{"formula": "In-Ga-O in the amorphous phase (In:Ga at. ratio 1:5)", "case": "Ga atom (neighbours O at 1.83, 1.90, 2.12 and 2.24 Å; H at 1.58 Å; nearest metal Ga at 2.88 Å; 1.58 Å from the defect) at an O vacancy holding two H (charge +2; as one H on metal and a hydroxyl; the missing O was bonded to 3 Ga; nearest metals Ga at 1.9 Å, Ga at 2.2 Å, Ga at 2.3 Å, In at 3.5 Å and Ga at 3.7 Å)", "xc": "LAK on r2SCAN geometries", "remark": "such values missed their lab check; a learned potential made the glass", "⁷¹Ga quadrupolar coupling constant C_Q [MHz]": 32.5, "electric-field-gradient (EFG) asymmetry η": 0.21}